At the r²SCANh, of the electrons alone, at long wavelengths level, low-temperature Li3AsO4 shows a birefringence of 0.019 and a refractive index of 1.614. At the HSE06 level, the sodium strontium titanium arsenide Na4Sr2TiAs4 in Cc shows a volume of 27 Å³/atom. According to r²SCAN, the (010) surface of Mn4Fe3Al in Fmmm has a surface energy of 2.0 J/m2. According to HSE06, CuCd2GaTe4 in I-4 has a calculated band gap of 1.3 eV. According to PBEsol, Sc4NiGe8 in Pmm2 has a bulk modulus of 94 GPa. According to r²SCAN, the Mn-Co-Al compound Mn5Co6Al in Cmmm has an energy of formation of -0.2 eV/atom. According to r²SCAN+U, RbMnIO6 in P312 has a free path beyond which half of the heat is carried at 300 K by the Boltzmann equation in r2SCAN+U of 16.2 nm and a share of the heat-carrying phonons' scattering that is by four-phonon collisions at 300 K by the Boltzmann equation in r2SCAN+U of 11.0 %. According to Boltzmann equation in r²SCAN, with Ba's mass set to 1, the barium tungsten oxide BaW2O6 in Cmcm (temperature: 300, mass of: Ba, mass: 1.0) (remark: without scattering by electrons; metallic, and in good metals electrons carry most of the heat; the lattice part leaves out scattering by electrons, so may be too high) has a mean lattice thermal conductivity at 300 K by the Boltzmann equation in r2SCAN, with one element's mass changed of 19.91 W/(m K), a lattice thermal conductivity in its best direction at 300 K by the Boltzmann equation in r2SCAN, with one element's mass changed of 31.80 W/(m K), a lattice thermal conductivity in its worst direction at 300 K by the Boltzmann equation in r2SCAN, with one element's mass changed of 12.80 W/(m K), a ratio of the best direction's lattice thermal conductivity to the worst's at 300 K by the Boltzmann equation in r2SCAN, with one element's mass changed of 2.48, a mean lattice thermal conductivity with one isotope of each element at 300 K by the Boltzmann equation in r2SCAN, with one element's mass changed of 20.09 W/(m K) and a lattice thermal conductivity along a at 300 K by the Boltzmann equation in r2SCAN, with one element's mass changed of 12.80 W/(m K). According to r²SCAN, B2 TiCo in Pm-3m has a density of 6.65 g/cm³, a cohesive energy of 5.11 eV/atom and a states at Fermi level of 0.578 per eV per atom. According to r²SCAN+U, K2Cr4O13 in Pc has a shear modulus of 8 GPa and a Young's modulus of 21 GPa. At the a fit to the RPA's screening (on r²SCAN's bands) level, CaGeO3 wollastonite shows an inverse range of the screening of 1.36 Å⁻¹. According to r²SCAN, with independent particles, YNi5 in P6/mmm has a film's extinction coefficient k at 365 nm of 2.63 and a film's refractive index n at 365 nm of 1.78.